Computed values

## AgZnInTe3 in Cm
r2SCAN results
calculated energy gap: 0.55 eV

## AlZn2O2N in Cmc21, #36
HSE06 results
calculated energy gap: 3.09 eV

## Ti4BN2 in Cmcm, #63
HSE06 results
calculated energy gap: 0.00 eV

## Sn3CoCd4Ag8Se12S4 in Cm, #8
HSE06 results
calculated energy gap: 0.00 eV